| Compound | Symmetry | System | Functional | Result |
|---|---|---|---|---|
| Ag2AlGaO4 | P-3m1 | superlattice, 1/1 stacking | TASK | computed electronic band gap 2.02 eV |
| AlNZr2 | R-3m | - | HSE06 | E_f -1.14 eV atom⁻¹ |